Lu₁₁Y₅O₂₄ in C2, #5 | r²SCAN | highest polar longitudinal frequency: 621 cm-1
LiBeBO₃ in P-1, #2 | r²SCAN | highest polar longitudinal frequency: 1509 cm-1
Ba₃Sb₂S₇ in C2/c, #15 | r2SCAN and r2SCAN+rVV10 | highest polar longitudinal frequency: 492 cm-1
InGaF₆ in P-31c, #163 | r²SCAN | highest polar longitudinal frequency: 628 cm-1